Within GFN1-xTB (tight binding), hexagonal NbS$_{4}$W (space group P$\bar{6}$m2, No. 187) (+1% uniaxial deformation along [11$\bar{2}$0]) is found to have a N(E) within ~0.2 eV of E$_{F}$ of 0.748 states/eV per atom, an E$_{strain}$ of 0.793 meV/atom and a uniaxial stress (tension positive) of 1.367 GPa.
Bi2SbGaTe6 (space group Cm) (-1.5% biaxial strain in the (100) plane) was studied in DFT-LDA (remark: doubtful), where its N(E) within ~0.2 eV of E$_{F}$ equals 0.170 states/eV per atom.
Within GGA-PBE, beta-LiPb (-2.4% uniaxial deformation along [110]) is found to have a N(E) within ~0.2 eV of E$_{F}$ of 0.341 states/eV per atom and an avg. Fermi velocity v$_{F}$ of 13.81 10⁵ m/s.
hexagonal IMoP (space group P$\bar{6}$m2, No. 187) was studied in RPBE, where its N(E) within ~0.2 eV of E$_{F}$ equals 0.746 states/eV per atom, its degree of spin polarisation around E$_{F}$ equals 58.37 % and its largest on-site spin moment equals 1.508 μ_B.
Within WC, AuAg (space group P4/mmm) is found to have a N(E) within ~0.2 eV of E$_{F}$ of 0.278 states/eV per atom and an avg. Fermi velocity v$_{F}$ of 12.28 10⁵ m/s.
tetragonal Ge$_{3}$MoSi$_{3}$W$_{2}$ (space group I4mm, No. 107) ((001)-plane biaxial strain: +2%) was studied in r²SCAN (remark: doubtful: the average over energy may be far from the value at the Fermi level itself, and can even change the other way), where its N(E) within ~0.2 eV of E$_{F}$ equals 0.118 states/eV per atom.
Within GGA-PBEsol, orthorhombic AlB$_{4}$Fe$_{4}$In (space group Cmmm, No. 65) (remark: not the ground state) is found to have a N(E) within ~0.2 eV of E$_{F}$ of 0.562 states/eV per atom, a degree of spin polarisation around E$_{F}$ of -11.89 % and a largest on-site spin moment of 1.148 μ_B.
Within GGA-PBEsol, rhombohedral NbSSe (space group R3m, No. 160) is found to have a N(E) within ~0.2 eV of E$_{F}$ of 0.884 states/eV per atom and an avg. Fermi velocity v$_{F}$ of 2.333 10⁵ m/s.
Within SCAN, TiOF (space group R-3m) (+0.5% biaxial strain in the (0001) plane) is found to have a N(E) within ~0.2 eV of E$_{F}$ of 0.620 states/eV per atom, a degree of spin polarisation around E$_{F}$ of 100 % and a largest on-site spin moment of 0.955 μ_B.
Within rev-vdW-DF2, tetragonal CdGa$_{2}$NaPd (space group P4/nmm, No. 129) (keeping the SrPdCdGa$_{2}$ lattice) (remark: doubtful: the k-mesh, or the interpolation on it, may be too coarse) is found to have a N(E) within ~0.2 eV of E$_{F}$ of 0.409 states/eV per atom.
Ag4In (space group P-6m2) was studied in GGA-PBE, where its N(E) within ~0.2 eV of E$_{F}$ equals 0.248 states/eV per atom.
Within SCAN, rhombohedral CoFeSi$_{4}$ (space group R$\bar{3}$m, No. 166) (+1.2% uniaxial deformation along [1$\bar{1}$00]) is found to have a N(E) within ~0.2 eV of E$_{F}$ of 0.562 states/eV per atom.